Calculated properties

## VFeZn [I4mm]
r²SCAN results
ρλ product along the least favorable axis: 19.8 ×10⁻¹⁶ Ω m²
current spin polarization: -5 %

## tetragonal CuMg30NiO32 [P4/mmm]
r2SCAN+U shifted to the HSE06 gap results
threshold energy for direct absorption of 1 per micrometer: 4.45 eV
calculated absorption onset relative to the band gap: 1.21 eV
threshold energy for direct absorption of 10 per micrometer: 8.08 eV
optical absorption coefficient for vertical transitions at a wavelength of 589 nm: 0.00 per μm
ideal solar cell efficiency for a 0.5 μm thick absorber with direct absorption only: 0.1 %